According to r2SCAN meta-GGA, the (001) facet of HfPdSi in Pnma, #62 (15.0 Å thin film) has an E_surf of 2.54 J m⁻².
At the DFT (PBE) level, the (010) facet of Ta2W3 in Fmmm, #69 (9.1 Å thin film) (remark: doubtful: it includes the strain energy of another functional's geometry) shows an E_surf of 2.81 J m⁻².
According to DFT (PBEsol), the (010) facet of GaAl2P2As in Imm2, #44 (7.8 Å thin film) has an E_surf of 0.89 J m⁻².
At the DFT (PBEsol) level, Fe2TeSe in R-3m (remark: doubtful) shows an a of 3.644 angstrom, a length of lattice vector c of 16.44 angstrom, a crystallographic density Dx of 8.385 g/cc, a mean NN distance of 2.414 angstrom and a smallest interatomic separation of 2.286 angstrom.
At the PET-OMat-S (machine-learned potential) level, the (100) facet of TiTaSiGe in Pmn2_1, #31 (3.5 Å thin film) shows an E_surf of 1.62 J m⁻².
According to DFT (PBE), the (10-10) facet of wurtzite InSb in P6_3mc, #186 (4.0 Å thin film) has a mean NN distance of 2.851 angstrom, a film thickness (nucleus to nucleus) of 2.267 angstrom and a smallest interatomic separation of 2.851 angstrom.
According to DFT (PBEsol), the (100) facet of NaZnAs in P4/nmm, #129 (4.1 Å thin film) has a mean NN distance of 2.573 angstrom, a film thickness (nucleus to nucleus) of 2.204 angstrom and a smallest interatomic separation of 2.428 angstrom.
According to HSEsol, N substituting for O (site 3 of 4) in Ge3SiO8 in P2/m (12.5% N) has a computed width of the largest electronic gap close to EF of 2.348 eV, a computed energy of the lowest unoccupied state relative to the highest occupied state of 2.348 eV, a total spin moment ms of the cell of 1 Bohr magnetons and a maximum spin magnetic moment on a single atom of 0.607 Bohr magnetons.
At the DFT (PBEsol) level, Pb4SnS4Te in Cm shows an a of 7.323 angstrom, a cell length b of 4.228 angstrom and a length of lattice vector c of 17.41 angstrom.
According to SCAN, Ni has an electronic density of states near the Fermi level (within about 0.4 eV) of 1.165 states/eV per atom, a spin polarization near EF of -76.87 % and a maximum spin magnetic moment on a single atom of 0.804 Bohr magnetons. When it is measured, the ordered moment is 0.6 μB (fcc, for Ni, 0 K, neutron diffraction).
At the PET-OMat-S (machine-learned potential) level, the (11-20) facet of GaAlPSb in R3m, #160 (6.2 Å thin film) shows an E_surf of 0.56 J m⁻².
At the DFT-LDA level, the (11-20) facet of InN (3.5 Å thin film) shows a mean NN distance of 2.029 angstrom, a film thickness (nucleus to nucleus) of 1.793 angstrom and a smallest interatomic separation of 2.029 angstrom.
At the PBE+D3(BJ) level, Te-site I in PtSTe in P3m1, #156 (substitution level 1/9) shows an a of 3.842 angstrom, a length of lattice vector c of 4.759 angstrom, a ⟨dNN⟩ (dopant site, 3-fold coordination) of 2.696 angstrom and an atomic volume change ΔΩ/Ω0 of 0.781 %.
At the DFT (PBEsol) level, a neutral missing Si atom (site 2 of 2) in GeSi3O8 in C2/m, #12 (36-atom simulation cell) (remark: doubtful: the moment doesn't fit the electron count, so bands are partly filled on this k-mesh) shows a total spin moment ms of the cell of 3.165 Bohr magnetons and a maximum spin magnetic moment on a single atom of 0.316 Bohr magnetons.
According to rVV10, Mg2FeClBr5 in P3m1, #156 has an electronic density of states near the Fermi level (within about 0.4 eV) of 0.282 states/eV per atom, a spin polarization near EF of -99.05 % and a maximum spin magnetic moment on a single atom of 3.474 Bohr magnetons.
According to rev-vdW-DF2, an atomically thin sheet of Fe2PCl in P4mm, #99 (3L) (remark: doubtful) has a mean NN distance of 2.186 angstrom, a separation of the outermost nuclei along the surface normal of 12.47 angstrom and an average layer spacing d_avg of 4.998 angstrom.
According to HSE06@PBE, the (100) surface of Ga3As2Sb in Imm2 (6.2 Å film) has a computed minimum direct band gap of 1.204 eV.
According to MACE-MPA-0 (machine-learned potential), Ta3Nb in Fm-3m, #225 has a polycrystalline shear modulus in the Voigt-Reuss-Hill approximation of 29.08 GPa, a Young's modulus (Voigt–Reuss–Hill average) of 82.92 GPa, a highest Γ-point phonon frequency of the simulation cell of 171.0 cm⁻¹, a mixing energy relative to Nb and Ta in the Im-3m structure of -3.564 meV per atom, a VRH Poisson's ratio of 0.425 and a longitudinal wave speed cL in a polycrystal of 3.940 km/s.
According to PET-MAD-S 1.6 (machine-learned potential), W2MoSi6 in C222 has an E_form of -0.30 eV atom⁻¹.
At the AM05 level, the (0001) facet of dhcp Co (13.9 Å thin film) shows a computed E_gap of 0.00 eV. When bulk Co (A1, Fm-3m) is measured, the band gap is 0 eV (metallic, no gap).
At the RPBE level, the (100) facet of NbMo2 in Fmmm, #69 (4.8 Å thin film) shows an electronic density of states near the Fermi level (within about 0.2 eV) of 1.442 states/eV per atom.
According to DFT (PBEsol), the (110) facet of CrCo in P4/mmm, #123 (8.6 Å thin film) (remark: doubtful) has a mean NN distance of 2.380 angstrom, a film thickness (nucleus to nucleus) of 6.760 angstrom and a smallest interatomic separation of 2.345 angstrom.
According to r2SCAN+D3(BJ), Nb-site Sb in 3R-NbS2 (Sb doping level: 25%) has an a of 3.442 angstrom, a length of lattice vector c of 18.10 angstrom, a ⟨dNN⟩ (dopant site, 6-fold coordination) of 2.657 angstrom and an atomic volume change ΔΩ/Ω0 of 6.574 %.
According to DFT (PBEsol), S-site Cl (next to 2 Nb and 1 Ti) in TiNbS4 in Cmmm, #65 (substitution level 1/16) has an electronic density of states near the Fermi level (within about 0.4 eV) of 0.422 states/eV per atom.